{"formula": "tetragonal Nb5Ge3", "xc": "r2SCAN", "modulus of elasticity in shear [GPa]": 114, "elastic modulus [GPa]": 286}
{"formula": "Ta2V3Mn", "sg": "R-3m, no. 166", "case": "(10-17) facet, spin-paired calculation", "xc": "r2SCAN", "surface energy σ [J/m²]": 3.55}